First-principles data

* W2SeTe3 (space group P3m1), +1.2% biaxial strain in the (0001) plane: rVV10 total energy per atom referenced to zero strain 3.404 meV per atom, mean in-plane stress σ<sub>∥</sub> (positive = tensile) 1.771 GPa
* Al<sub>4</sub>PAs<sub>3</sub> (space group Amm2, no. 38), +2.25% biaxial strain in the (001) plane: GFN1-xTB (tight binding) total energy per atom referenced to zero strain 5.186 meV per atom, mean in-plane stress σ<sub>∥</sub> (positive = tensile) 1.654 GPa
* SrCaHf<sub>2</sub>O<sub>6</sub> (strontium calcium hafnium oxide) (space group I-42m, no. 121), -3.6% biaxial strain in the (001) plane, other dimensions held: r2SCAN meta-GGA total energy per atom referenced to zero strain 42.86 meV per atom, mean in-plane stress σ<sub>∥</sub> (positive = tensile) -15.60 GPa
* ScInN2 (space group R-3m), -0.75% biaxial strain in the (0001) plane: PET-OMat-S+D3(BJ) (machine-learned potential) total energy per atom referenced to zero strain 1.775 meV per atom, mean in-plane stress σ<sub>∥</sub> (positive = tensile) -3.181 GPa
* cadmium telluride (CdTe), -1.2% uniaxial strain along [111]: PET-OMAD-S (machine-learned potential) total energy per atom referenced to zero strain 0.781 meV per atom, uniaxial stress σ (positive in tension) -0.599 GPa
* K2TaNbO6 (space group Fm-3m), -0.8% biaxial strain in the (001) plane: DFT (PBE) total energy per atom referenced to zero strain 2.482 meV per atom, mean in-plane stress σ<sub>∥</sub> (positive = tensile) -3.718 GPa
* PtBiSb (platinum bismuth antimonide) (space group R3, no. 146), -0.5% biaxial strain in the (0001) plane: PET-MAD-S 1.6 (machine-learned potential) total energy per atom referenced to zero strain 0.619 meV per atom, mean in-plane stress σ<sub>∥</sub> (positive = tensile) -0.811 GPa
* zinc metasilicate (ZnSiO<sub>3</sub>) (space group R32, no. 155), +3.6% uniaxial strain along [0001]: DFT-LDA total energy per atom referenced to zero strain 13.77 meV per atom, uniaxial stress σ (positive in tension) 14.10 GPa
* TaVN2 (space group P-6), +1.5% uniaxial strain along [1-100], other dimensions held: SevenNet-0 (machine-learned potential) total energy per atom referenced to zero strain 1.904 meV per atom, uniaxial stress σ (positive in tension) 3.809 GPa
* MgPb<sub>2</sub>S<sub>2</sub>Se (space group Imm2, no. 44), +1.5% biaxial strain in the (100) plane, other dimensions held: MACE-MPA-0 (machine-learned potential) total energy per atom referenced to zero strain 4.098 meV per atom, mean in-plane stress σ<sub>∥</sub> (positive = tensile) 1.669 GPa
* Cs<sub>2</sub>RbBiF<sub>6</sub> (cesium rubidium bismuth fluoride) (space group Fm-3m, no. 225), +1.6% biaxial strain in the (001) plane, other dimensions held: PET-OMat-S (machine-learned potential) total energy per atom referenced to zero strain 2.457 meV per atom, mean in-plane stress σ<sub>∥</sub> (positive = tensile) 0.939 GPa
* CoAg intermetallic (space group P-6m2, no. 187), -3% biaxial strain in the (11-20) plane: DFT (PBEsol) (remark: doubtful) total energy per atom referenced to zero strain 18.23 meV per atom
* W<sub>3</sub>MoO<sub>12</sub> (tungsten molybdenum oxide) (space group P4mm, no. 99), +1.6% biaxial strain in the (001) plane, other dimensions held: PET-OMat-S (machine-learned potential) total energy per atom referenced to zero strain 11.79 meV per atom, mean in-plane stress σ<sub>∥</sub> (positive = tensile) 7.995 GPa
* In3Ga2Sb5 (space group R3m), -1.5% biaxial strain in the (0001) plane: DFT (PBEsol) total energy per atom referenced to zero strain 4.462 meV per atom, mean in-plane stress σ<sub>∥</sub> (positive = tensile) -1.488 GPa
* Hf<sub>2</sub>TiS<sub>3</sub>Se<sub>3</sub> (space group Cm, no. 8), +0.75% biaxial strain in the (001) plane: rev-vdW-DF2 total energy per atom referenced to zero strain 1.052 meV per atom, mean in-plane stress σ<sub>∥</sub> (positive = tensile) 1.109 GPa
* filled skutterudite LaFe<sub>4</sub>Sb<sub>12</sub>, +1.5% biaxial strain in the (111) plane: MACE-MPA-0 (machine-learned potential) total energy per atom referenced to zero strain 5.161 meV per atom, mean in-plane stress σ<sub>∥</sub> (positive = tensile) 2.381 GPa